Calculated properties

* Ge1 Ni2 Zn2(10-10) (P-3m1, no. 164), d_slab = 13.6 Å: BEEF-vdW density of states within about 0.2 eV of the Fermi level 0.452 states/eV per atom
* Ca4 Sr3 (I4/mmm, no. 139): WC density of states within about 0.2 eV of the Fermi level 1.198 states/eV per atom
* Mo4 Ta3(101) (I4/mmm, no. 139), d_slab = 9.5 Å: r²SCAN density of states within about 0.2 eV of the Fermi level 0.997 states/eV per atom
* Ag1 Ge1 Sc1(11-20) (P-6m2, no. 187), d_slab = 10.8 Å: HISS density of states within about 0.2 eV of the Fermi level 0.313 states/eV per atom
* La1 Mg1 Rh1 Si2 (I-4m2, no. 119): vdW-DF3-opt1 density of states within about 0.2 eV of the Fermi level 0.424 states/eV per atom
* Hf1 In3 Pd4(100) (I4/mmm, no. 139), d_slab = 4.6 Å: HSE (remark: doubtful) density of states within about 0.2 eV of the Fermi level 0.357 states/eV per atom
* Bi1 Se6 Sn5(010) (C2/m, no. 12), d_slab = 6.2 Å: r²SCAN (remark: doubtful) density of states within about 0.2 eV of the Fermi level 0.249 states/eV per atom
* Ni1 Ru1 Si2 Sr1(100) (I-4m2, no. 119), d_slab = 4.0 Å: GGA-PBEsol density of states within about 0.2 eV of the Fermi level 0.753 states/eV per atom
* Ru1 Ta5 W4, (110)-oriented film, thickness ≈ 9 Å: HSEsol density of states within about 0.2 eV of the Fermi level 0.620 states/eV per atom
* Ga3 Mg4 Pt2(110) (C2/m, no. 12), d_slab = 8.1 Å: GGA-PBEsol density of states within about 0.2 eV of the Fermi level 0.488 states/eV per atom
* Sc2 Se1 Si1(11-20) (R-3m, no. 166), d_slab = 11.3 Å: MS-B86bl density of states within about 0.2 eV of the Fermi level 0.309 states/eV per atom
* Co1 Ga1 Ge1 Ru1 (F-43m, no. 216): r2SCAN+rVV10 density of states within about 0.2 eV of the Fermi level 0.413 states/eV per atom, mean Fermi velocity 2.773 10⁵ m/s
* Cu2 Pt3(10-11) (R-3m, no. 166), d_slab = 9.4 Å: GGA-PBEsol density of states within about 0.2 eV of the Fermi level 1.041 states/eV per atom
* ScHfRuCo (F-43m), (110) surface, 8.9 Å film: GGA-PBEsol density of states within about 0.2 eV of the Fermi level 0.778 states/eV per atom
* Y4PtZn2Al (R-3m), (11-20) surface, 5.0 Å film: HSE density of states within about 0.2 eV of the Fermi level 0.848 states/eV per atom
* SrRuPF (P4/nmm), (100) surface, 10.0 Å film: r2SCAN+SOC density of states within about 0.2 eV of the Fermi level 0.243 states/eV per atom
* WNiSi (Pnma), (001) surface, 3.5 Å film: r²SCAN density of states within about 0.2 eV of the Fermi level 0.697 states/eV per atom
* Ru6 Si5 Ti1(010) (Cmmm, no. 65), d_slab = 12.4 Å: r2SCAN+SOC (remark: doubtful) density of states within about 0.2 eV of the Fermi level 0.280 states/eV per atom
* hcp calcium(0001) (P63/mmc, no. 194), d_slab = 19.2 Å: HSE density of states within about 0.2 eV of the Fermi level 1.053 states/eV per atom
* O8 Ti3 W1(001) (Immm, no. 71), d_slab = 10.0 Å: GGA-PBEsol density of states within about 0.2 eV of the Fermi level 0.496 states/eV per atom, spin polarisation near the Fermi level 13.97 %, largest spin moment on one atom 0.483 μB
* O4 Ti2 V1(100) (Fdd2, no. 43), d_slab = 4.7 Å: r²SCAN density of states within about 0.2 eV of the Fermi level 0.242 states/eV per atom, spin polarisation near the Fermi level 41.46 %, largest spin moment on one atom 0.729 μB
* Cu1 Hf1 Ti1(110) (P4/nmm, no. 129), d_slab = 8.6 Å: r²SCAN density of states within about 0.2 eV of the Fermi level 1.142 states/eV per atom
* hafnium disilicide, (0001)-oriented film, ~11 Å thick, outermost Hf replaced by Zr: GGA-PBEsol (remark: doubtful) density of states within about 0.2 eV of the Fermi level 0.373 states/eV per atom
* Au2 Sb1 Sn1 (R3m, no. 160): HSE density of states within about 0.2 eV of the Fermi level 0.389 states/eV per atom, mean Fermi velocity 11.02 10⁵ m/s
* Rh1 Sc3(010) (Pnma, no. 62), d_slab = 8.4 Å: HSE12s density of states within about 0.2 eV of the Fermi level 1.056 states/eV per atom
* Hf5 Mn1 Rh4(110) (P4/mmm, no. 123), d_slab = 9.0 Å: DFT-LDA density of states within about 0.2 eV of the Fermi level 0.741 states/eV per atom, spin polarisation near the Fermi level -24.05 %, largest spin moment on one atom 1.622 μB
* Au1 Pd8 Zn2(001) (C2/m, no. 12), d_slab = 5.9 Å: GGA-PBEsol density of states within about 0.2 eV of the Fermi level 0.807 states/eV per atom
* IrAlO4 (Cmmm), (100) surface, 12.4 Å film: DFT-LDA density of states within about 0.2 eV of the Fermi level 0.528 states/eV per atom
* YNiAl3 (Pnma), (010) surface, 8.0 Å film: r2SCAN+rVV10 density of states within about 0.2 eV of the Fermi level 0.516 states/eV per atom
* Nb6 Ru7(10-11) (R-3m, no. 166), d_slab = 4.4 Å: HSE density of states within about 0.2 eV of the Fermi level 0.708 states/eV per atom
* P1 Pd3 Pt1(100) (C2/m, no. 12), d_slab = 10.9 Å: r²SCAN density of states within about 0.2 eV of the Fermi level 0.503 states/eV per atom
* Ni3 Sn2(10-11) (R-3m, no. 166), d_slab = 8.8 Å: HISS density of states within about 0.2 eV of the Fermi level 0.415 states/eV per atom